Calculated properties

With the study of adsorption in HSE06+D4 (starting from r2SCAN's structures), we obtain for trigonal Sc₃Hf₆Ti₃AsTe₂₃(0001) surface [P31m] an adsorption energy of COOH by HSE06+D4 of -1.01 eV, an adsorption energy of HCOO by HSE06+D4 of -0.79 eV and an adsorption energy of COOH less that of HCOO by HSE06+D4 of -0.22 eV.
With the study of adsorption in HSE06+D4 (starting from r2SCAN's structures), we obtain for the (31-1) surface of HfAu9 [C2/m] an adsorption energy of COOH by HSE06+D4 of -1.74 eV, an adsorption energy of COOH less that of HCOO by HSE06+D4 of 0.86 eV and an adsorption energy of HCOO by HSE06+D4 of -2.60 eV.